Relaxed structures from a DFT study of the reaction O-SiH2I* + H2O2 → O-SiHI(OH)* + H2O (oxidant's insertion; following O-H* + SiH2I2 → O-SiH2I* + HI; the grafted Si is bonded to one O of the surface) on α-cristobalite SiO2(101) with 4.9 single silanols per nm²

They can include metastable forms, forms that only their symmetry keeps from distorting, and reference structures, such as a clean host or a free molecule. Many lattices were held, and may come from another functional. Learned potentials proposed many of the starting structures, and made any amorphous part.

A slab (19 H, 1 I, 66 O and 33 Si atoms), relaxed in r2SCAN+rVV10 with the first 40 atoms held:
119
Lattice="12.8567 0 0 -2.0524 12.6918 0 0 0 25" pbc="T T F"
H 7.08 2.814 6
H 3.353 5.987 6
H -0.375 9.16 6
H 8.755 12.333 6
H 1.73 0.184 6.474
H 10.859 3.357 6.474
H 7.132 6.53 6.474
H 3.405 9.703 6.474
O 5.86 1.102 7.332
O 2.133 4.275 7.332
O 11.262 7.448 7.332
O 7.535 10.621 7.332
Si 6.589 2.542 7.355
Si 2.862 5.715 7.355
Si -0.866 8.888 7.355
Si 8.264 12.061 7.355
Si 2.254 0.294 7.843
O 9.266 0.518 7.774
Si 11.383 3.467 7.843
O 5.539 3.691 7.774
Si 7.656 6.64 7.843
O 1.812 6.864 7.774
Si 3.929 9.813 7.843
O 10.942 10.037 7.774
O 0 2.816 7.898
O 9.129 5.989 7.898
O 5.402 9.162 7.898
O 1.675 12.335 7.898
Si 5.232 0.017 8.345
O 2.383 1.84 8.29
Si 1.505 3.19 8.345
O 11.512 5.013 8.29
Si 10.634 6.363 8.345
O 7.785 8.186 8.29
Si 6.907 9.536 8.345
O 4.058 11.358 8.29
O 7.806 2.577 8.414
O 4.078 5.75 8.414
O 0.351 8.923 8.414
O 9.48 12.096 8.414
Si 9.111 1.724 8.845
O 10.41 2.681 8.864
Si 5.378 4.891 8.852
O 6.678 5.849 8.866
Si 1.65 8.064 8.854
O 2.954 9.019 8.867
Si 10.776 11.237 8.854
O -0.773 12.189 8.866
O 5.265 0.625 9.842
O 1.535 3.834 9.823
O 10.667 7.018 9.818
O 6.899 10.165 9.835
O 8.943 1.154 10.341
O 5.188 4.294 10.342
O 1.457 7.479 10.349
O 10.537 10.669 10.347
O 0.113 2.148 11.239
O 9.153 5.386 11.198
Si 9.973 6.782 11.248
Si 4.59 0.406 11.289
Si 0.872 3.579 11.267
O 5.431 8.565 11.32
Si 6.247 9.967 11.295
O 1.697 11.716 11.283
O 3.601 1.649 11.588
O -0.163 4.775 11.598
O 8.97 8 11.579
O 5.266 11.201 11.64
Si 9.427 1.419 11.863
Si 5.668 4.523 11.873
Si 1.91 7.7 11.89
Si 11.047 10.849 11.875
O -0.346 10.198 12.034
O 10.882 0.781 12.134
O 7.142 3.918 12.128
O 9.565 2.991 12.207
O 5.78 6.1 12.199
O 3.377 7.075 12.153
Si 8.683 4.335 12.345
O 2.035 9.266 12.251
O -1.668 12.411 12.27
O 5.727 0.406 12.443
Si 12.437 1.115 12.38
O 2.031 3.617 12.397
O 11.122 6.756 12.389
Si 4.923 7.452 12.383
O 7.422 9.974 12.407
Si 1.176 10.631 12.371
Si 3.356 2.753 12.747
Si -0.407 5.9 12.739
O 8.327 0.711 12.8
O 4.619 3.761 12.842
O 0.85 6.915 12.832
Si 8.733 9.093 12.754
Si 5.064 12.34 12.777
O 10.012 10.076 12.853
O -0.178 1.807 13.839
O 8.905 5.029 13.805
O 1.349 11.311 13.833
O 5.128 8.014 13.907
O 8.363 8.331 14.146
H 0.729 1.754 14.175
O 3.012 2.014 14.157
H 9.806 4.974 14.156
O -0.739 5.177 14.162
H 6.047 8.145 14.189
O 4.97 11.671 14.24
H 3.416 1.151 14.314
H -0.403 4.28 14.287
H 8.698 7.432 14.263
H 1.595 10.687 14.542
H 4.01 8.792 15.077
O 2.153 9.114 15.312
Si 5.713 11.322 15.644
H 5.982 9.877 15.748
O 3.523 9.308 15.759
I 7.925 12.378 15.756
H 1.785 8.618 16.056
H 4.912 11.836 16.767

A slab (19 H, 1 I, 66 O and 33 Si atoms), relaxed in r2SCAN+rVV10 with the first 40 atoms held:
119
Lattice="12.8567 0 0 -2.0524 12.6918 0 0 0 25" pbc="T T F"
H 7.08 2.814 6
H 3.353 5.987 6
H -0.375 9.16 6
H 8.755 12.333 6
H 1.73 0.184 6.474
H 10.859 3.357 6.474
H 7.132 6.53 6.474
H 3.405 9.703 6.474
O 5.86 1.102 7.332
O 2.133 4.275 7.332
O 11.262 7.448 7.332
O 7.535 10.621 7.332
Si 6.589 2.542 7.355
Si 2.862 5.715 7.355
Si -0.866 8.888 7.355
Si 8.264 12.061 7.355
Si 2.254 0.294 7.843
O 9.266 0.518 7.774
Si 11.383 3.467 7.843
O 5.539 3.691 7.774
Si 7.656 6.64 7.843
O 1.812 6.864 7.774
Si 3.929 9.813 7.843
O 10.942 10.037 7.774
O 0 2.816 7.898
O 9.129 5.989 7.898
O 5.402 9.162 7.898
O 1.675 12.335 7.898
Si 5.232 0.017 8.345
O 2.383 1.84 8.29
Si 1.505 3.19 8.345
O 11.512 5.013 8.29
Si 10.634 6.363 8.345
O 7.785 8.186 8.29
Si 6.907 9.536 8.345
O 4.058 11.358 8.29
O 7.806 2.577 8.414
O 4.078 5.75 8.414
O 0.351 8.923 8.414
O 9.48 12.096 8.414
Si 9.108 1.721 8.85
O 10.409 2.677 8.864
Si 5.377 4.888 8.851
O 6.677 5.848 8.867
Si 1.654 8.068 8.863
O 2.956 9.022 8.864
Si 10.775 11.238 8.85
O -0.774 12.188 8.867
O 5.272 0.656 9.822
O 1.525 3.828 9.826
O 10.67 7.011 9.819
O 6.886 10.17 9.832
O 5.181 4.263 10.328
O 10.52 10.666 10.338
O 8.93 1.153 10.35
O 1.504 7.534 10.387
O 9.161 5.363 11.196
Si 9.969 6.766 11.244
O 1.745 11.677 11.205
Si 4.58 0.404 11.253
O 0.086 2.158 11.256
Si 0.861 3.581 11.271
O 5.434 8.56 11.323
Si 6.243 9.967 11.297
O 3.548 1.612 11.554
O -0.157 4.793 11.601
O 8.952 7.977 11.56
O 5.255 11.19 11.662
Si 9.405 1.4 11.879
Si 5.649 4.487 11.862
Si 1.923 7.745 11.944
Si 11.04 10.848 11.86
O -0.339 10.224 11.99
O 10.862 0.767 12.147
O 7.131 3.906 12.125
O 9.545 2.971 12.227
O 5.746 6.067 12.165
Si 8.672 4.322 12.346
O 3.39 7.147 12.27
O -1.689 12.408 12.262
O 5.719 0.441 12.399
Si 12.416 1.11 12.387
O 2.024 3.605 12.397
O 11.115 6.764 12.387
Si 4.963 7.452 12.412
O 2.016 9.305 12.369
O 7.436 9.975 12.389
Si 1.165 10.682 12.354
Si 3.333 2.708 12.73
Si -0.409 5.916 12.743
Si 8.735 9.081 12.728
O 8.32 0.679 12.828
O 4.608 3.705 12.824
O 0.846 6.932 12.842
O 10.033 10.036 12.834
Si 5.026 12.343 12.78
O 8.892 5.028 13.802
O 1.236 11.494 13.755
O -0.199 1.779 13.857
O 5.366 7.975 13.912
O 2.996 1.937 14.124
H 6.333 7.99 14.057
O 8.346 8.307 14.117
H 3.237 0.998 14.162
H 0.717 1.756 14.173
H 9.793 4.969 14.155
O -0.759 5.192 14.161
O 4.829 11.691 14.23
H -0.381 4.319 14.321
H 8.738 7.436 14.261
H 1.827 11.187 14.479
H 5.224 9.042 15.358
O 2.911 10.85 15.726
Si 4.549 11.123 15.71
I 8.54 11.94 15.757
O 5.345 9.749 16.02
H 7.576 10.653 15.964
H 2.585 10.269 16.419
H 4.921 12.097 16.737

A slab (19 H, 1 I, 66 O and 33 Si atoms), relaxed in r2SCAN+rVV10 with the first 40 atoms held:
119
Lattice="12.8567 0 0 -2.0524 12.6918 0 0 0 25" pbc="T T F"
H 7.08 2.814 6
H 3.353 5.987 6
H -0.375 9.16 6
H 8.755 12.333 6
H 1.73 0.184 6.474
H 10.859 3.357 6.474
H 7.132 6.53 6.474
H 3.405 9.703 6.474
O 5.86 1.102 7.332
O 2.133 4.275 7.332
O 11.262 7.448 7.332
O 7.535 10.621 7.332
Si 6.589 2.542 7.355
Si 2.862 5.715 7.355
Si -0.866 8.888 7.355
Si 8.264 12.061 7.355
Si 2.254 0.294 7.843
O 9.266 0.518 7.774
Si 11.383 3.467 7.843
O 5.539 3.691 7.774
Si 7.656 6.64 7.843
O 1.812 6.864 7.774
Si 3.929 9.813 7.843
O 10.942 10.037 7.774
O 0 2.816 7.898
O 9.129 5.989 7.898
O 5.402 9.162 7.898
O 1.675 12.335 7.898
Si 5.232 0.017 8.345
O 2.383 1.84 8.29
Si 1.505 3.19 8.345
O 11.512 5.013 8.29
Si 10.634 6.363 8.345
O 7.785 8.186 8.29
Si 6.907 9.536 8.345
O 4.058 11.358 8.29
O 7.806 2.577 8.414
O 4.078 5.75 8.414
O 0.351 8.923 8.414
O 9.48 12.096 8.414
Si 5.374 4.889 8.85
Si 1.648 8.068 8.848
Si 10.779 11.238 8.85
Si 9.107 1.722 8.853
O 10.41 2.676 8.865
O 6.676 5.848 8.869
O 2.959 9.015 8.867
O -0.772 12.191 8.866
O 5.297 0.665 9.816
O 1.532 3.838 9.823
O 10.691 6.996 9.824
O 6.901 10.118 9.861
O 5.151 4.287 10.332
O 1.427 7.513 10.347
O 10.564 10.66 10.341
O 8.93 1.161 10.357
O 9.21 5.351 11.239
O 1.876 11.62 11.209
Si 4.657 0.371 11.261
O 0.16 2.14 11.255
Si 0.915 3.571 11.289
Si 10.043 6.739 11.273
Si 6.352 9.917 11.365
O 5.555 8.508 11.471
O 3.591 1.533 11.599
O 9.034 7.958 11.597
O -0.109 4.757 11.669
O 5.346 11.122 11.743
Si 5.693 4.421 11.849
Si -1.712 10.849 11.841
Si 9.469 1.383 11.871
Si 1.965 7.678 11.862
O -0.235 10.21 11.944
O 7.178 3.811 11.978
O 3.428 6.993 11.976
O 10.929 0.728 12.059
O -1.588 12.408 12.238
O 9.591 2.944 12.268
Si 8.686 4.28 12.342
O 5.804 5.982 12.273
O 2.134 9.226 12.31
Si 1.282 10.604 12.329
O 5.826 0.43 12.376
Si 12.471 1.086 12.366
O 2.109 3.575 12.382
O 11.198 6.718 12.4
Si 4.946 7.34 12.388
O 7.564 9.939 12.435
Si 3.387 2.657 12.749
O 4.687 3.625 12.835
Si -0.317 5.901 12.805
O 0.943 6.916 12.847
Si 8.887 9.062 12.77
O 10.157 10.058 12.848
Si 5.113 12.327 12.799
O 8.428 0.63 12.851
O 8.835 4.894 13.835
O 1.369 11.359 13.764
O -0.251 1.725 13.85
H 8.724 5.842 13.982
O 5.022 7.847 13.955
O 8.714 8.208 14.143
H 3.265 0.976 14.208
H 0.641 1.865 14.194
O 3.055 1.92 14.161
O -0.433 5.284 14.292
O 4.877 11.748 14.28
H 11.76 4.604 14.443
H 1.958 10.995 14.455
H 4.749 7.175 14.589
H 8.943 8.648 14.976
H 5.676 9.044 15.066
O 3.134 10.482 15.664
Si 4.711 10.973 15.669
O 5.721 9.698 15.797
H 2.834 9.906 16.373
H 7.365 10.071 16.403
H 5.002 11.838 16.816
I 8.9 10.463 16.875

A slab (19 H, 1 I, 66 O and 33 Si atoms), relaxed in r2SCAN+rVV10 with the first 40 atoms held:
119
Lattice="12.8567 0 0 -2.0524 12.6918 0 0 0 25" pbc="T T F"
H 7.08 2.814 6
H 3.353 5.987 6
H -0.375 9.16 6
H 8.755 12.333 6
H 1.73 0.184 6.474
H 10.859 3.357 6.474
H 7.132 6.53 6.474
H 3.405 9.703 6.474
O 5.86 1.102 7.332
O 2.133 4.275 7.332
O 11.262 7.448 7.332
O 7.535 10.621 7.332
Si 6.589 2.542 7.355
Si 2.862 5.715 7.355
Si -0.866 8.888 7.355
Si 8.264 12.061 7.355
Si 2.254 0.294 7.843
O 9.266 0.518 7.774
Si 11.383 3.467 7.843
O 5.539 3.691 7.774
Si 7.656 6.64 7.843
O 1.812 6.864 7.774
Si 3.929 9.813 7.843
O 10.942 10.037 7.774
O 0 2.816 7.898
O 9.129 5.989 7.898
O 5.402 9.162 7.898
O 1.675 12.335 7.898
Si 5.232 0.017 8.345
O 2.383 1.84 8.29
Si 1.505 3.19 8.345
O 11.512 5.013 8.29
Si 10.634 6.363 8.345
O 7.785 8.186 8.29
Si 6.907 9.536 8.345
O 4.058 11.358 8.29
O 7.806 2.577 8.414
O 4.078 5.75 8.414
O 0.351 8.923 8.414
O 9.48 12.096 8.414
Si 9.11 1.724 8.846
Si 1.642 8.064 8.847
Si 10.779 11.239 8.85
O 10.41 2.68 8.864
Si 5.377 4.892 8.859
O 6.68 5.849 8.866
O 2.956 9.009 8.871
O -0.772 12.191 8.866
O 5.293 0.619 9.845
O 1.553 3.836 9.82
O 10.665 7.021 9.818
O 6.907 10.125 9.851
O 8.952 1.153 10.345
O 1.356 7.482 10.325
O 10.561 10.67 10.345
O 5.196 4.328 10.365
O 0.162 2.1 11.205
O 9.213 5.34 11.197
Si 4.653 0.336 11.299
Si 0.91 3.535 11.262
Si 10.019 6.741 11.263
Si 6.312 9.91 11.334
O 1.835 11.604 11.255
O 5.533 8.497 11.427
O 3.615 1.531 11.627
O -0.144 4.703 11.62
O 9.003 7.934 11.655
O 5.317 11.131 11.687
Si 1.919 7.616 11.832
Si 9.465 1.392 11.863
Si 5.679 4.499 11.905
O 3.388 6.953 11.874
Si -1.727 10.842 11.852
O -0.263 10.19 11.973
O 10.926 0.754 12.104
O 7.169 3.91 12.111
O 9.588 2.958 12.236
Si 8.71 4.308 12.348
O 5.758 6.052 12.348
O 2.084 9.158 12.285
O -1.604 12.396 12.274
Si 12.48 1.089 12.36
O 2.078 3.552 12.381
O 11.189 6.724 12.378
Si 4.85 7.391 12.401
O 7.524 9.967 12.409
Si 1.264 10.556 12.36
O 5.793 0.355 12.454
O 8.392 0.657 12.81
Si 3.383 2.67 12.756
O 4.661 3.656 12.842
Si -0.366 5.84 12.752
O 0.921 6.819 12.832
Si 8.835 9.093 12.768
O 10.121 10.055 12.841
Si 5.127 12.291 12.801
O -0.15 1.8 13.813
O 8.92 5.018 13.804
O 1.422 11.227 13.822
O 4.652 7.952 13.906
H 0.758 1.756 14.151
O 3.011 1.958 14.174
H 9.82 4.97 14.16
O -0.724 5.132 14.174
O 8.56 8.427 14.239
H 3.386 1.082 14.335
H -0.413 4.226 14.301
H 8.658 7.469 14.314
O 5.055 11.637 14.279
H 5.344 8.457 14.396
H 1.931 10.679 14.47
H 3.35 8.954 14.754
H 7.183 9.199 15.076
O 6.274 9.48 15.317
O 2.905 9.587 15.352
Si 5.922 11.067 15.527
I 8.05 12.258 15.747
H 2.473 9.044 16.019
H 5.135 11.237 16.75

A slab (19 H, 1 I, 66 O and 33 Si atoms), relaxed in r2SCAN+rVV10 with the first 40 atoms held:
119
Lattice="12.8567 0 0 -2.0524 12.6918 0 0 0 25" pbc="T T F"
H 7.08 2.814 6
H 3.353 5.987 6
H -0.375 9.16 6
H 8.755 12.333 6
H 1.73 0.184 6.474
H 10.859 3.357 6.474
H 7.132 6.53 6.474
H 3.405 9.703 6.474
O 5.86 1.102 7.332
O 2.133 4.275 7.332
O 11.262 7.448 7.332
O 7.535 10.621 7.332
Si 6.589 2.542 7.355
Si 2.862 5.715 7.355
Si -0.866 8.888 7.355
Si 8.264 12.061 7.355
Si 2.254 0.294 7.843
O 9.266 0.518 7.774
Si 11.383 3.467 7.843
O 5.539 3.691 7.774
Si 7.656 6.64 7.843
O 1.812 6.864 7.774
Si 3.929 9.813 7.843
O 10.942 10.037 7.774
O 0 2.816 7.898
O 9.129 5.989 7.898
O 5.402 9.162 7.898
O 1.675 12.335 7.898
Si 5.232 0.017 8.345
O 2.383 1.84 8.29
Si 1.505 3.19 8.345
O 11.512 5.013 8.29
Si 10.634 6.363 8.345
O 7.785 8.186 8.29
Si 6.907 9.536 8.345
O 4.058 11.358 8.29
O 7.806 2.577 8.414
O 4.078 5.75 8.414
O 0.351 8.923 8.414
O 9.48 12.096 8.414
Si 9.109 1.719 8.847
Si 10.777 11.24 8.843
O 10.407 2.679 8.865
Si 5.379 4.892 8.854
O 6.681 5.848 8.866
Si 1.647 8.065 8.853
O 2.954 9.016 8.868
O -0.772 12.189 8.867
O 5.263 0.637 9.839
O 1.554 3.843 9.817
O 10.649 7.012 9.823
O 6.929 10.143 9.842
O 8.947 1.122 10.339
O 1.411 7.498 10.348
O 10.535 10.661 10.326
O 5.202 4.309 10.353
O 0.138 2.128 11.197
Si 4.64 0.374 11.304
Si 0.897 3.557 11.255
O 9.214 5.362 11.259
Si 10.009 6.777 11.282
O 5.469 8.523 11.313
Si 6.303 9.911 11.313
O 1.829 11.635 11.28
O -0.148 4.737 11.603
O 5.314 11.147 11.645
O 3.609 1.565 11.662
O 9.003 7.974 11.659
Si 11.096 10.85 11.828
Si 9.469 1.352 11.855
Si 5.688 4.508 11.887
Si 1.935 7.645 11.873
O -0.303 10.164 11.937
O 3.41 7.013 11.997
O 10.935 0.729 12.103
O 7.165 3.89 12.121
O 9.59 2.928 12.188
O -1.579 12.409 12.215
Si 12.489 1.089 12.341
Si 8.713 4.269 12.339
O 5.802 6.072 12.274
O 2.048 9.197 12.327
Si 1.206 10.576 12.332
O 5.81 0.402 12.423
O 2.056 3.574 12.382
O 11.193 6.757 12.38
Si 4.925 7.429 12.379
O 7.471 9.915 12.427
Si -0.371 5.863 12.745
O 8.415 0.618 12.83
Si 3.375 2.722 12.775
O 4.653 3.71 12.838
O 0.921 6.833 12.843
Si 8.821 9.106 12.816
O 10.078 10.122 12.837
Si 5.117 12.286 12.773
O -0.137 1.776 13.803
O 1.302 11.339 13.767
O 8.903 4.872 13.854
O 5.036 8.067 13.862
H 0.772 1.743 14.139
H 9.814 5.027 14.149
O 2.997 2.079 14.22
O -0.754 5.139 14.156
O 4.994 11.603 14.227
H -0.405 4.251 14.3
O 8.76 8.478 14.298
H 5.516 7.555 14.537
H 8.098 7.809 14.528
H 3.566 1.393 14.594
H 1.034 10.882 14.568
H 7.541 5.131 14.892
H 3.245 9.887 15.033
O 6.711 5.34 15.385
O 6.847 6.782 15.502
Si 4.237 10.885 15.456
H 5.237 10.331 16.386
H 6.992 6.885 16.453
I 2.996 12.608 16.723

A slab (19 H, 1 I, 66 O and 33 Si atoms), relaxed in r2SCAN+rVV10 with the first 40 atoms held:
119
Lattice="12.8567 0 0 -2.0524 12.6918 0 0 0 25" pbc="T T F"
H 7.08 2.814 6
H 3.353 5.987 6
H -0.375 9.16 6
H 8.755 12.333 6
H 1.73 0.184 6.474
H 10.859 3.357 6.474
H 7.132 6.53 6.474
H 3.405 9.703 6.474
O 5.86 1.102 7.332
O 2.133 4.275 7.332
O 11.262 7.448 7.332
O 7.535 10.621 7.332
Si 6.589 2.542 7.355
Si 2.862 5.715 7.355
Si -0.866 8.888 7.355
Si 8.264 12.061 7.355
Si 2.254 0.294 7.843
O 9.266 0.518 7.774
Si 11.383 3.467 7.843
O 5.539 3.691 7.774
Si 7.656 6.64 7.843
O 1.812 6.864 7.774
Si 3.929 9.813 7.843
O 10.942 10.037 7.774
O 0 2.816 7.898
O 9.129 5.989 7.898
O 5.402 9.162 7.898
O 1.675 12.335 7.898
Si 5.232 0.017 8.345
O 2.383 1.84 8.29
Si 1.505 3.19 8.345
O 11.512 5.013 8.29
Si 10.634 6.363 8.345
O 7.785 8.186 8.29
Si 6.907 9.536 8.345
O 4.058 11.358 8.29
O 7.806 2.577 8.414
O 4.078 5.75 8.414
O 0.351 8.923 8.414
O 9.48 12.096 8.414
Si 1.644 8.063 8.85
Si 10.779 11.239 8.847
Si 9.11 1.722 8.853
O 10.41 2.678 8.864
Si 5.378 4.892 8.857
O 6.68 5.85 8.865
O 2.954 9.014 8.87
O -0.772 12.19 8.868
O 5.246 0.628 9.841
O 1.546 3.85 9.812
O 10.675 7.022 9.815
O 6.926 10.132 9.849
O 1.383 7.48 10.331
O 10.557 10.663 10.338
O 8.952 1.161 10.36
O 5.2 4.319 10.359
O 0.167 2.116 11.204
O 9.216 5.34 11.19
Si 4.638 0.395 11.318
Si 0.897 3.561 11.252
Si 10.015 6.746 11.253
Si 6.3 9.926 11.321
O 1.822 11.658 11.344
O 5.474 8.538 11.375
O -0.168 4.725 11.599
O 8.995 7.943 11.618
O 3.614 1.594 11.667
O 5.331 11.173 11.653
Si 1.922 7.621 11.849
Si -1.747 10.844 11.847
Si 9.471 1.396 11.88
Si 5.688 4.53 11.892
O 3.389 6.964 11.94
O -0.287 10.177 11.987
O 10.938 0.771 12.12
O 7.169 3.926 12.118
O 9.579 2.963 12.255
O 5.786 6.092 12.288
O 2.063 9.172 12.287
O -1.604 12.399 12.254
O 5.832 0.442 12.409
Si 12.497 1.102 12.361
O 2.062 3.61 12.368
Si 8.711 4.32 12.352
O 11.173 6.741 12.38
Si 4.871 7.424 12.392
O 7.482 9.923 12.433
Si 1.237 10.558 12.375
Si -0.382 5.851 12.744
Si 3.373 2.755 12.776
O 0.903 6.829 12.831
Si 8.82 9.074 12.758
O 10.08 10.076 12.832
Si 5.122 12.316 12.777
O 8.427 0.639 12.851
O 4.66 3.729 12.851
O -0.114 1.798 13.813
O 8.93 5.049 13.797
O 1.382 11.228 13.849
O 4.804 7.976 13.907
H 0.797 1.76 14.149
O 2.962 2.122 14.215
H 9.828 4.991 14.157
O -0.751 5.135 14.16
O 8.614 8.369 14.22
H 5.378 8.707 14.226
O 4.965 11.587 14.208
H -0.393 4.252 14.314
H 8.672 7.403 14.255
H 1.265 10.667 14.619
H 3.607 1.575 14.686
H 7.277 9.045 15.181
O 6.389 9.337 15.494
Si 4.925 11.797 15.817
H 5.483 7.731 15.906
I 5.743 1.203 16.296
O 6.072 8.288 16.448
H 4.158 10.713 16.446
H 6.259 12.026 16.39

A slab (19 H, 1 I, 66 O and 33 Si atoms), relaxed in r2SCAN+rVV10 with the first 40 atoms held:
119
Lattice="12.8567 0 0 -2.0524 12.6918 0 0 0 25" pbc="T T F"
H 7.08 2.814 6
H 3.353 5.987 6
H -0.375 9.16 6
H 8.755 12.333 6
H 1.73 0.184 6.474
H 10.859 3.357 6.474
H 7.132 6.53 6.474
H 3.405 9.703 6.474
O 5.86 1.102 7.332
O 2.133 4.275 7.332
O 11.262 7.448 7.332
O 7.535 10.621 7.332
Si 6.589 2.542 7.355
Si 2.862 5.715 7.355
Si -0.866 8.888 7.355
Si 8.264 12.061 7.355
Si 2.254 0.294 7.843
O 9.266 0.518 7.774
Si 11.383 3.467 7.843
O 5.539 3.691 7.774
Si 7.656 6.64 7.843
O 1.812 6.864 7.774
Si 3.929 9.813 7.843
O 10.942 10.037 7.774
O 0 2.816 7.898
O 9.129 5.989 7.898
O 5.402 9.162 7.898
O 1.675 12.335 7.898
Si 5.232 0.017 8.345
O 2.383 1.84 8.29
Si 1.505 3.19 8.345
O 11.512 5.013 8.29
Si 10.634 6.363 8.345
O 7.785 8.186 8.29
Si 6.907 9.536 8.345
O 4.058 11.358 8.29
O 7.806 2.577 8.414
O 4.078 5.75 8.414
O 0.351 8.923 8.414
O 9.48 12.096 8.414
Si 9.108 1.721 8.852
O 10.41 2.677 8.865
Si 5.377 4.891 8.853
O 6.68 5.847 8.866
Si 1.652 8.066 8.858
O 2.955 9.021 8.865
Si 10.774 11.237 8.85
O -0.774 12.187 8.869
O 5.272 0.645 9.831
O 1.527 3.829 9.827
O 10.674 7.012 9.819
O 6.911 10.173 9.829
O 5.179 4.302 10.345
O 10.511 10.66 10.335
O 8.936 1.161 10.357
O 1.473 7.508 10.366
O 0.11 2.13 11.24
O 9.192 5.336 11.191
Si 9.981 6.75 11.244
O 1.743 11.678 11.224
Si 4.594 0.392 11.271
Si 0.871 3.561 11.271
O 5.455 8.527 11.269
Si 6.254 9.937 11.281
O 3.583 1.612 11.59
O -0.162 4.757 11.617
O 8.953 7.949 11.571
O 5.256 11.157 11.632
Si 9.412 1.386 11.889
Si 5.654 4.517 11.879
Si 1.922 7.727 11.912
Si 11.031 10.829 11.857
O -0.357 10.182 11.984
O 7.134 3.919 12.119
O 10.877 0.767 12.154
O 5.762 6.086 12.237
O 3.391 7.12 12.187
O 9.53 2.953 12.272
Si 8.675 4.318 12.35
O 2.018 9.29 12.306
Si 1.15 10.655 12.337
O -1.684 12.386 12.266
O 5.737 0.397 12.42
Si 12.436 1.098 12.384
O 2.032 3.593 12.398
O 11.13 6.754 12.384
Si 4.949 7.471 12.399
O 7.43 9.942 12.393
Si 3.352 2.72 12.75
Si -0.397 5.902 12.738
Si 8.732 9.052 12.739
O 8.342 0.626 12.828
O 4.618 3.725 12.837
O 0.861 6.913 12.831
O 10.015 10.035 12.84
Si 5.048 12.291 12.771
O 1.256 11.479 13.729
O -0.163 1.779 13.843
O 8.889 5.056 13.794
O 5.215 8.103 13.875
O 8.398 8.285 14.139
H 0.754 1.749 14.156
O 3.006 1.983 14.159
H 9.784 4.989 14.158
O -0.741 5.22 14.18
H 8.64 7.35 14.188
H 6.141 8.148 14.156
O 4.922 11.599 14.22
H 3.383 1.102 14.297
H -0.355 4.356 14.365
H 0.873 11.065 14.532
H 3.217 9.758 14.836
O 0.641 8.857 15.134
H -0.15 8.321 15.3
Si 4.245 10.667 15.355
O 0.288 10.077 15.85
H 5.302 10.009 16.139
H 1.017 10.137 16.493
I 3.045 12.125 16.966

A slab (19 H, 1 I, 66 O and 33 Si atoms), relaxed in r2SCAN+rVV10 with the first 40 atoms held:
119
Lattice="12.8567 0 0 -2.0524 12.6918 0 0 0 25" pbc="T T F"
H 7.08 2.814 6
H 3.353 5.987 6
H -0.375 9.16 6
H 8.755 12.333 6
H 1.73 0.184 6.474
H 10.859 3.357 6.474
H 7.132 6.53 6.474
H 3.405 9.703 6.474
O 5.86 1.102 7.332
O 2.133 4.275 7.332
O 11.262 7.448 7.332
O 7.535 10.621 7.332
Si 6.589 2.542 7.355
Si 2.862 5.715 7.355
Si -0.866 8.888 7.355
Si 8.264 12.061 7.355
Si 2.254 0.294 7.843
O 9.266 0.518 7.774
Si 11.383 3.467 7.843
O 5.539 3.691 7.774
Si 7.656 6.64 7.843
O 1.812 6.864 7.774
Si 3.929 9.813 7.843
O 10.942 10.037 7.774
O 0 2.816 7.898
O 9.129 5.989 7.898
O 5.402 9.162 7.898
O 1.675 12.335 7.898
Si 5.232 0.017 8.345
O 2.383 1.84 8.29
Si 1.505 3.19 8.345
O 11.512 5.013 8.29
Si 10.634 6.363 8.345
O 7.785 8.186 8.29
Si 6.907 9.536 8.345
O 4.058 11.358 8.29
O 7.806 2.577 8.414
O 4.078 5.75 8.414
O 0.351 8.923 8.414
O 9.48 12.096 8.414
Si 5.38 4.892 8.847
Si 9.109 1.721 8.851
O 10.409 2.678 8.865
O 6.679 5.852 8.866
Si 1.653 8.063 8.853
O 2.953 9.024 8.867
Si 10.776 11.238 8.852
O -0.773 12.189 8.868
O 5.225 0.643 9.835
O 1.538 3.832 9.824
O 10.677 7.016 9.818
O 6.9 10.191 9.823
O 5.204 4.292 10.336
O 1.492 7.456 10.344
O 10.532 10.663 10.341
O 8.938 1.153 10.353
O 9.214 5.351 11.213
Si 4.586 0.451 11.305
O 0.129 2.145 11.251
Si 0.881 3.58 11.271
Si 10.002 6.764 11.254
O 5.449 8.574 11.284
Si 6.259 9.978 11.285
O 1.709 11.751 11.34
O 3.606 1.69 11.646
O -0.154 4.779 11.599
O 8.978 7.967 11.584
O 5.262 11.186 11.664
Si 9.446 1.383 11.875
Si 5.707 4.542 11.854
Si 1.955 7.692 11.88
Si 11.068 10.834 11.86
O -0.324 10.181 11.989
O 10.908 0.752 12.119
O 7.17 3.917 12.117
O 9.574 2.951 12.242
O 5.845 6.123 12.157
O 3.426 7.085 12.176
O 2.07 9.265 12.205
O -1.641 12.393 12.262
O 5.781 0.482 12.394
Si 12.461 1.095 12.378
O 2.031 3.632 12.407
Si 8.713 4.31 12.358
O 11.157 6.775 12.388
Si 4.978 7.464 12.363
O 7.451 9.976 12.376
Si 1.19 10.612 12.371
Si -0.375 5.911 12.738
Si 8.748 9.085 12.734
O 8.391 0.633 12.836
Si 3.381 2.823 12.787
O 4.645 3.832 12.84
O 0.894 6.913 12.828
O 10.039 10.053 12.844
Si 5.059 12.344 12.777
O -0.172 1.765 13.847
O 8.926 5.01 13.817
O 5.265 8.032 13.877
O 1.329 11.189 13.873
H 6.207 8.124 14.104
O 8.351 8.342 14.134
H 0.713 1.671 14.226
O 3.072 2.188 14.246
H 9.824 4.947 14.175
O -0.716 5.202 14.166
O 4.853 11.662 14.23
H -0.32 4.339 14.334
H 8.72 7.462 14.284
H 1.672 10.559 14.53
H 3.824 1.881 14.772
H 4.361 8.9 15.05
O 2.501 9.093 15.328
Si 4.317 12.049 15.718
O 3.859 9.382 15.754
I 6.435 1.847 15.89
H 2.897 11.77 15.96
H 2.18 8.577 16.081
H 5.241 11.552 16.747
